Calculated properties

| Formula | Case | Functional | Remark | Lower bound on log10 of the ratio of uptake rates, Cu(111) to SiOCH, at 550 °C | Upper limit of the common logarithm of the uptake rate on Cu(111) divided by that on SiOCH, 550 °C |
|---|---|---|---|---|---|
| clean Cu(111) vs. methylated amorphous SiO₂ as a proxy for SiOCH, with Si-CH₃ and OH densities of 2.8 and 1.4 nm⁻² | initial uptake of TiI4 with no inhibitor, precursor at 10 Pa | transition-state theory on rev-vdW-DF2//r2SCAN+rVV10 (no better than guessing on published processes) | this method missed its lab check on sticking probabilities; first steps on ideal surfaces, not a film's selectivity; one patch of a glass that a learned potential made; the limits are for a further step that takes 1 s or no time; the slab may have a lower form; this approach missed its lab check on selectivity; uptake on Cu(111) may be too high | 1.3 | 4.4 |